| formula | symmetry | method | remark | mixing energy relative to Y2AsBr3 and In2AsBr3 in the P4/mmm structure [meV per atom] |
|---|---|---|---|---|
| YIn3As2Br6 | Fmmm, #69 | WC | doubtful: the cell and its end members may not have kept one structure | 3.759 |